r²SCAN+rVV10 run on bare NiAl(110), F atom (in F3S; bonded to S; one of 3 alike) of reacted SF6 (split into F3S (on Ni) and 3 × F (on Al)), coverage 1.08 per nm² (remark: other products may be lower) finished: r(F-S) = 1.58 angstrom, vertical offset Δz from the highest non-H atom of the pre-adsorption surface = 2.9 angstrom
r²SCAN-D4/SMD//B3LYP-D4 run on water attack on the SiN_x model cluster Si(NH2)(OH)2-NH2 in the aqueous phase with rupture of the Si–N bond, 3 additional explicit water molecules, pure water, associative mechanism (remark: this method missed its lab check) finished: ΔG(separated reactants → reactant complex) at 25 °C = -0.6 kJ mol⁻¹, ΔG_TS1 relative to the sum of the isolated reactants (Si–O bond making, T = 25 °C) = 44.4 kJ mol⁻¹, free-energy difference at 25 °C (first intermediate, an adduct, minus separated reactants) = 41.2 kJ mol⁻¹, ΔG of TS2 vs. separated reactants (H transfer, 25 °C) = 38.3 kJ mol⁻¹, Gibbs free energy of the second intermediate (adduct) relative to the separated reactants at 25 °C = 37.2 kJ mol⁻¹, Gibbs free energy of the third intermediate (adduct) relative to the separated reactants at 25 °C = -16.1 kJ mol⁻¹
GGA-PBEsol run on TaMoN in P4/nmm, No. 129, r2SCAN-relaxed structure (remark: the lattice has imaginary phonons at 295 K in one or more functionals) finished: vF (Fermi-surface average) = 8.03 ×10⁵ m/s
r²SCAN+rVV10 run on H/Si(100)-(2×1) at 1 ML coverage (one H on each dimerized Si), band of the umbrella of CH3 bonded to O (mixed with the antisymmetric deformation of CH3 bonded to O; 3 modes per cell) at the reacting site after the step Si-H* + Si(nPr)(OMe)3 → Si-Si(nPr)(OMe)2* + MeOH, cell area 1.2 nm² (remark: the product may have lower forms) finished: weight of the assigned motion in the band = 62 %
r²SCAN run on Zn solute atom at the Σ9 (114) symmetric tilt grain boundary about the [1-10] axis in body-centred cubic Mo, one segregated atom for every 0.84 nm² of boundary (remark: only its sign was checked against measurements) finished: free-surface minus interface segregation energy per solute atom (Rice-Wang, negative = embrittling), with the solute at its as-cleaved surface site = -0.94 eV, W_sep(segregated) − W_sep(clean), as-cleaved solute position = -0.18 J/m2
r²SCAN run on GaN in P63mc, Sb on N's site at the I2 stacking fault on (0001), charge 0 (remark: not checked against measurements) finished: segregation energy at the site closest to the fault plane (negative = bound) = -0.138 eV, change in fault energy per 1% of sites, estimated for a dilute random solid solution = -3.0 mJ/m²
HSE06 at r²SCAN's lattice run on low quartz (SiO2), complex of silicon-site boron and silicon-site boron, charge -1, C1 symmetry, local vibrational mode: the 2nd highest of 3, shared by the defect's B and B, in a phonon gap (remark: its lab check passed, but had no case like this; may lie within the host's longitudinal optical band) finished: harmonic wavenumber = 932 cm-1
HSE06 + one-dimensional multiphonon theory run on bixbyite In2O3 in Ia-3, No. 206, oxygen-site phosphorus, overall spin moment 1 μB when the defect charge is +4, 0 μB when it is +3 (remark: it has rearranged away from the named sites; one charge is never the lowest (negative U); one vibration describes it poorly; from an extrapolated curve; near or past the s-wave limit, so it only shows fast capture; such values missed their lab check badly, and real capture can be far faster) finished: σn (direct multiphonon, 300 K, q = +4) = 2e-13 cm², σn (direct multiphonon, 150 K, q = +4) = 2.8e-13 cm², σn (direct multiphonon, 450 K, q = +4) = 2.1e-13 cm², Cn (300 K, direct multiphonon capture, defect charge q = +4 before capture) = 5.1e-06 cm³/s, Eσ for electron capture near 300 K, initial charge state q = +4 = 0.00 eV
harmonic transition-state theory on RPBE//rev-vdW-DF2 run on reaction TiCpCl* → TiCl* + (Cp)* on Al-terminated Al3Ti(110) (remark: only an estimate, as no saddle converged) finished: 200 °C forward rate constant, log10(k/s⁻¹) = -2.8, 300 °C forward rate constant, log10(k/s⁻¹) = 0.0, 400 °C forward rate constant, log10(k/s⁻¹) = 1.9, log10 of the reverse reaction rate per site in s⁻¹ at unit coverages and 300 °C = 6.9
PBE0-D3(BJ) run on the gas-phase reaction TiCp(OiPr)3 → TiCpH(OiPr)2 + Me2CO finished: absolute wavenumber of the transition state's imaginary normal mode = 236 cm-1, breaking C-H bond length in the transition state = 1.824 angstrom, breaking Ti-O bond length in the transition state = 2.595 angstrom, Ti-H distance of the forming bond at the TS = 1.746 angstrom
r²SCAN run on a-In-Ga-O (cation ratio In:Ga = 1:2), O atom (neighbours Ga at 1.85 Å (which has 5 O), Ga at 1.93 Å (4 O), In at 2.09 Å (6 O); 3.81 Å from the defect) at interstitial H (charge -1; as H on metal; nearest metals In at 1.8 Å, Ga at 1.9 Å, Ga at 3.2 Å, In at 3.3 Å and Ga at 3.7 Å) (remark: such values missed their lab check; a learned potential made the glass; usually not the lowest form at this charge) finished: ¹⁷O quadrupole coupling C_Q (eQV_zz/h) = 5.96 MHz, asymmetry parameter η of the electric field gradient tensor = 0.36
PBEsol on r²SCAN geometries run on PtGe in Pnma, slip by [100] on (010), between atomic planes 1.86 Å apart, axes b < a < c (remark: not checked against measurements) finished: unstable stacking fault energy γ_usf with relaxation only normal to the slip plane = 1639 mJ/m²
rev-vdW-DF2//r²SCAN+rVV10 run on hydroxylated m-ZrO2(-111) with 4.5 bridging OH/nm², reaction O-H* + Mo(MeCp)(CO)2(NO) → O-Mo(CO)2(NO)* + MeCpH (Mo(MeCp)(CO)2(NO) = dicarbonyl(methylcyclopentadienyl)(nitrosyl)molybdenum), 1.33 nm² supercell (remark: r2SCAN+rVV10 missed its lab check on barriers) finished: activation barrier from the adsorbed state = 1.04 eV, ΔETS (vs. separated reactants) = 0.22 eV
harmonic transition-state theory on rev-vdW-DF2 run on reaction Ti(CH3NCH2)* → Ti* + CH3NCH2* on Al-terminated γ-TiAl(110) (remark: this method missed its lab check on barriers; the surface itself rearranges; a much lower path may exist) finished: 200 °C forward rate constant, log10(k/s⁻¹) = -5.1, 300 °C forward rate constant, log10(k/s⁻¹) = -2.0, 400 °C forward rate constant, log10(k/s⁻¹) = 0.2, log10 of the reverse reaction rate per site in s⁻¹ at unit coverages and 300 °C = 7.4
r²SCAN+rVV10 run on N substituting for S in free-standing monolayer 1T-SnS2 (remark: not checked against measurements) finished: neutral-defect formation energy versus N2(g) and α-S = 2.72 eV
rev-vdW-DF2 run on cyclo[CH(O)CHCHCHCH]* → C5H5* + O* on the W(110) surface (remark: this method missed its lab check) finished: reaction barrier measured from the adsorbed reactant = 0.25 eV
GGA-PBEsol run on Al3Sc, open step along [11-2] on the (111) surface, L12 structure, unreconstructed, one layer high, from the vicinal (132) surface with terraces 5.8 Å wide, lowest-energy edge termination in PBEsol at midway chemical potentials, whose least coordinated atom is Sc with 6 neighbours, with 0.33 more Sc atoms per period than the crystal and its terraces would have, for the Al atom with 11 neighbours within 3.46 Å finished: displacement Δz from the ideal bulk site along the outward normal of the vicinal surface = 0.07 angstrom, mean bond strain with respect to the bulk crystal = 0.5 %
r²SCAN run on hole-induced peroxide defect (self-trapped holes, net charge +2) in amorphous In-Ga-Zn oxide of atomic ratio In:Ga:Zn = 5:1:6, on atoms within a few Å of an O site at the VBM, initial bond lengths O–Zn 1.96, 1.98, 2.00 Å and O–In 2.15 Å (remark: a learned potential made the glass; not checked against measurements, and a related check on crystals missed; a single hole may be bound too weakly; one site in one model; includes a lasting rearrangement of the glass; a lower form of another sort isn't counted) finished: (2+/+) CTL below the CBM = 0.87 eV, (2+/+) CTL above the VBM = 0.25 eV
transition-state theory on ωB97M-V//r²SCAN+rVV10 run on amorphous Si3N4 surface with 4.3 NH2 nm⁻² and 4.3 NH nm⁻², reaction [C4H7O2]* + HfCp(NMe2)3 → NMe2* + [C4H7O2]Hf(C5H5)(NMe2)2 (HfCp(NMe2)3 = (cyclopentadienyl)tris(dimethylamido)hafnium) at a full inhibitor layer of butanoic acid (bound by nPrCOOH + NH2* → C4H7O2* + NH3; 4.3 per nm²), at a gas pressure of 10 Pa, in a 1.16 nm² simulation cell (remark: not checked against measurements; from a constrained structure, not a true saddle; its edge-sharing tetrahedra may be unusually reactive; one patch of a glass that a learned potential made; the final products' energy is unknown; the slab has a lower form; with estimated vibrations) finished: base-10 logarithm of the per-site net rate in s⁻¹ at 150 °C, assuming no competing reactions = -69.9, base-10 logarithm of the per-site net rate in s⁻¹ at 250 °C, assuming no competing reactions = -57.4, base-10 logarithm of the per-site net rate in s⁻¹ at 350 °C, assuming no competing reactions = -48.8
rev-vdW-DF2//r²SCAN+rVV10 run on amorphous WO3 with an OH density of 4.1 nm⁻², as a model of native W oxide, reaction O-[C3H9Si]* + Ru(EtCp)2 → O-Ru(EtCp)* + [C3H9Si]EtCp (Ru(EtCp)2 = bis(ethylcyclopentadienyl)ruthenium) at a full inhibitor layer of (dimethylamino)trimethylsilane (bound by SiMe3(NMe2) + H* → SiC3H9* + C2H7N; 2.7 per nm²), less one molecule per cell,, 1.46 nm² supercell (remark: not checked against measurements; from a constrained structure, not a true saddle; one patch of a glass that a learned potential made) finished: ΔETS (vs. separated reactants) = 4.84 eV, activation barrier from the adsorbed state = 5.64 eV
rev-vdW-DF2 run on NbH3Cp2 adsorbed on Si-terminated NbSi2(10-12) (remark: this method missed its lab check on binding energies) finished: Gibbs adsorption energy within the harmonic approximation at 200 °C and 10 Pa = -0.15 eV, Gibbs adsorption energy within the harmonic approximation at 300 °C and 10 Pa = 0.12 eV, Gibbs adsorption energy within the harmonic approximation at 400 °C and 10 Pa = 0.39 eV
ωB97M-V//ωB97X-D3(BJ) run on dissociative electron attachment to gas-phase WOBr3 yielding O⁻ and WBr3 (remark: not checked against measurements) finished: reaction threshold energy from thermochemistry at 0 K = 5.43 eV
LAK on r²SCAN geometries run on amorphous InGaZnO4, Ga atom (neighbours O at 1.83, 1.83 and 1.88 Å; H at 1.55 Å; nearest metal Zn at 2.90 Å; 1.55 Å from the defect) at an O vacancy holding one H (charge -1; as H on metal; the missing O was bonded to 1 In, 1 Ga and 2 Zn; nearest metals Ga at 2.0 Å, In at 2.1 Å, Zn at 2.3 Å, Zn at 2.4 Å and In at 3.6 Å) (remark: such values missed their lab check; a learned potential made the glass; it may ionize in a larger cell; metals trap two of the electrons, and in HSE06 such forms are almost never as stable as charge +1) finished: quadrupole interaction constant C_Q of the ⁷¹Ga nucleus = -26.7 MHz, asymmetry parameter η of the electric field gradient tensor = 0.08
CCSD(T)//ωB97X-D3(BJ) run on dissociative electron attachment to gas-phase SiClBrI yielding Br⁻ and SiClI (remark: not checked against measurements) finished: reaction threshold energy from thermochemistry at 0 K = -1.12 eV